compound & space group & method & remark & energy of mixing from K2LiSb and Cs2LiSb in the Cmcm structure [meV/atom] \\
\hline
monoclinic ordered Cs$_{0.5}$K$_{1.5}$LiSb & Pm, monoclinic & r2SCANh & doubtful: it includes the strain energy of another functional's geometry & 11.26 \\